Simulation summary

When a ferroelectric Pca2_1 Hf0.5Zr0.5O2(001) film sandwiched between Ta-terminated TaN(111) electrodes under short-circuit conditions (8 cation planes thick, ordered alloy, rock-salt TaN strained to fit the film, abrupt single-domain model, polarization counted from cubic fluorite, polarized from bottom to top, with one O vacancy in the outermost layer at the bottom interface, one per 79 Å², neutral cell) is calculated with RPBE on r²SCAN+rVV10 geometries (remark: not checked against measurements; an electrode reconstructed; includes a change in the film far from the defect; includes the electrode's rearranging), the defect formation energy of the vacancy (chemical potential from O2 at 0 K, no correction applied) is 4.15 eV.

When a ferroelectric Pca2_1 Hf0.5Zr0.5O2(001) film sandwiched between Ti-terminated TiN(111) electrodes under short-circuit conditions (8 cation planes thick, ordered alloy, rock-salt TiN strained to fit the film, abrupt single-domain model, polarization counted from cubic fluorite, polarized from bottom to top, with one O vacancy in the outermost layer at the top interface, one per 79 Å², neutral cell) is calculated with spin-polarized r²SCAN+rVV10 on geometries relaxed without spin (remark: not checked against measurements; the film became distorted at an interface), the defect formation energy of the vacancy (chemical potential from O2 at 0 K, no correction applied) is 5.55 eV.

When a short-circuited Ru(0001)/Hf0.5Zr0.5O2(111)/Ru(0001) capacitor with a polar Pca2_1 film (6 cation planes thick, ordered alloy, hcp Ru strained to fit the film, abrupt single-domain model, polarization counted from cubic fluorite, polarized from bottom to top, with one O vacancy just under cation plane 6 from the bottom (by its place in the cubic fluorite), on a site that is threefold in the bulk, one per 45 Å², neutral cell) is calculated with LDA on r²SCAN+rVV10 geometries (remark: not checked against measurements), the defect formation energy of the vacancy (chemical potential from O2 at 0 K, no correction applied) is 5.04 eV.

We ran PBEsol with a finer k-mesh on r²SCAN+rVV10 geometries on the Rh(111)/Pca2_1-Hf0.5Zr0.5O2(111)/Rh(111) junction in short circuit (6 cation planes thick, ordered alloy, fcc Rh strained to fit the film, abrupt single-domain model, polarization counted from cubic fluorite, polarized from bottom to top, with one O vacancy just under cation plane 3 from the bottom (by its place in the cubic fluorite), on a site that is fourfold in the bulk, one per 45 Å², neutral cell) (remark: not checked against measurements) and found that its defect formation energy of the vacancy (chemical potential from O2 at 0 K, no correction applied) is 5.98 eV.